DFT results

* GaAs:Zn (N_Zn = 10^19.15 cm⁻³, T_growth = 850 °C, anion share = 0.55): HSE (33% exact exchange) with PBEsol spin-orbit shift acceptor transition level relative to the VBM 0.0236 eV
* SrPd2As2 in I4/mmm: r²SCAN cell volume per atom 20 Å3/atom
* GeN12Si10 in I-43m: HSE06 calculated E_g 5.2 eV
* TlAlF6 in P21/c: r²SCAN+rVV10 net spin moment 0.0 μ_B/atom
* BaOs2Si2 in I4/mmm: r²SCAN cell volume per atom 20 Å3/atom
* ClLa2Os2 in P-6m2: r²SCAN formation energy from the elements -0.9 eV atom⁻¹
* RbSnTeCl in Pmn21: HSE06 calculated E_g 1.1 eV
* kyanite-type Al2GeO5: HSE06 calculated direct band gap 6.06 eV, calculated band-gap energy (incl. SOC) 5.99 eV